Simulation summary

## Pd3AsSe(001) surface [C2/m], 6.4 Å thick film
PBEsol results
work function: 4.82 eV

## Ta2Nb2C3, (11-20) film, about 8 Å thick (on the ordered crystal's own axes)
r²SCAN results
work function: 3.72 eV